| crystal | space group | method | remark | result |
|---|---|---|---|---|
| Fe2Pd3CuAl6 intermetallic | P4/mmm | DFT-r2SCAN | - | site magnetic moment (max.) 1.42 μB; volume magnetization μ_0M 0.00 T; magnitude of the spin polarisation of the Fermi-level density of states 0.00 %; energy of the lowest non-ferromagnetic order relative to the ferromagnetic state -105 meV per magnetic atom |
| CeIr2 | Fd-3m | DFT-r2SCAN | the magnetic order is undecided | site magnetic moment (max.) 0.36 μB; volume magnetization μ_0M 0.08 T; magnitude of the spin polarisation of the Fermi-level density of states 4 %; energy of the lowest non-ferromagnetic order relative to the ferromagnetic state 4 meV per magnetic atom |
| Ba4CoFeN4 (barium cobalt iron nitride) | Pnma | DFT-r2SCAN | - | site magnetic moment (max.) 2.48 μB; volume magnetization μ_0M 0.00 T |
| Ti5FeSb2 (titanium iron antimonide) | I4/mcm | DFT-r2SCAN | the magnetic order is undecided | site magnetic moment (max.) 2.29 μB; volume magnetization μ_0M 0.21 T; magnitude of the spin polarisation of the Fermi-level density of states 17 %; energy of the lowest non-ferromagnetic order relative to the ferromagnetic state 1.7 meV per magnetic atom |